r²SCAN+rVV10 run on B8 magnesium telluride, temperature: 300 K finished: median phonon MFP for thermal transport = 14 nm, median speed of heat-carrying phonons = 2.2 km/s, median lifetime of heat-carrying phonons = 6.0 ps
r2SCAN run on half-Heusler yttrium palladium bismuthide finished: per-axis rms displacement of Y atoms from equilibrium at 298 K = 0.081 Å, per-axis rms displacement of Pd atoms from equilibrium at 298 K = 0.090 Å, per-axis rms displacement of Bi atoms from equilibrium at 298 K = 0.078 Å
r²SCAN+U run on tetragonal Mg14ZnFeO16 in P4/mmm, no. 123 (remark: without LO-TO splitting) finished: highest optical phonon frequency at Γ = 629 cm-1
r2SCAN run on orthorhombic Mg2ScPN4 in Pmn2_1, no. 31 finished: maximum thickness-shear electromechanical coupling coefficient k² = 19.7 %, thin-film piezo coefficient e31f (max.) = 2.04 C/m², maximum energy harvesting figure of merit = 31.7 GPa
r2SCAN run on Ti6CN5 in C2/m finished: median phonon energy weighted by contribution to the resistivity at 77 K = 25 meV
r2SCAN run on orthorhombic calcium thiogallate in Cccm, no. 66, temperature: 300 K finished: lattice thermal conductivity κL of an individual 100 nm crystallite along the a axis = 4.0 W/m-K, phonon thermal conductivity in the b direction inside one 100 nm grain = 1.5 W/m-K, lattice contribution to the thermal conductivity along c within one grain of size 100 nm = 1.4 W/m-K
r²SCAN + SOC run on tetragonal Cu2HgSiS4 in I-42m, no. 121, electron transport (remark: The undoped crystal's own electrons and holes change the coefficient by 10 μV/K or more up to 10¹⁸ per cm³ at 900 K, and the second set's often at heavier doping and lower temperature too. Those values hang on the gap, and on giving electrons and holes the same relaxation time. r2SCAN usually makes a gap too narrow. HSE06 gives these bands a gap of 1.56 eV) finished: maximum S²σ/τ at 300 K for abs(S) ≥ 100 μV/K = 1.7 ×10¹⁰ W/(m K² s), maximum S²σ/τ at 600 K for abs(S) ≥ 100 μV/K = 7.3 ×10¹⁰ W/(m K² s)
HSE06 + SOC run on SrCa2F6 in I4/mmm, electrons finished: Seebeck coefficient (1e+18 cm⁻³ doping, 900 K) = -564 μV K⁻¹, Seebeck coefficient (1e+19 cm⁻³ doping, 900 K) = -367 μV K⁻¹, Seebeck coefficient (1e+20 cm⁻³ doping, 900 K) = -180 μV K⁻¹
r2SCAN run on tetragonal LaRu2Al2B in P4/mmm, no. 123 finished: rms displacement of B along c at 298 K = 0.090 Å, root mean square atomic displacement (B, ⊥ c, 298 K) = 0.065 Å
r²SCAN+rVV10 run on 2H-molybdenum diselenide in P6_3/mmc, no. 194 finished: pressure dependence ∂νi/∂P of the highest-frequency vibration = 2.5 cm-1/GPa, Grüneisen parameter γi of the highest-wavenumber mode = 0.23, minimum Grüneisen coefficient of vibrational modes with wavenumbers of at least 50 cm-1 = 0.16, B0 = 34 GPa; vs measured: bulk modulus = 45.7 GPa
r2SCAN run on rhombohedral La3PdO6 in R-3, no. 148 finished: average on-site force constant of La = 192 N/m, average on-site force constant of Pd = 313 N/m, average on-site force constant of O = 128 N/m
HSE06 + SOC run on hexagonal YMgTl in P-62m, no. 189, hole carriers finished: Seebeck coefficient (1e+18 cm⁻³ doping, 900 K) = -31 μV K⁻¹, Seebeck coefficient (1e+19 cm⁻³ doping, 900 K) = -30 μV K⁻¹, Seebeck coefficient (1e+20 cm⁻³ doping, 900 K) = -19 μV K⁻¹, Seebeck coefficient (1e+21 cm⁻³ doping, 900 K) = 54 μV K⁻¹